1. pristine TiN (100) facet, surface Ti atom (bonded to 5 N, and to C of the adsorbate; 0.2 Å above the adsorbate-free surface's top heavy atom) beside intact adsorbed tricarbonyl(1,3-cyclohexadiene)ruthenium, areal coverage of 0.86 per square nanometer: r2SCAN+rVV10 d$_{min}$(Ti–N) 2.14 Å, length of the longest titanium–nitrogen bond 2.27 Å, substrate–adsorbate bond distance d(Ti–C) 2.15 Å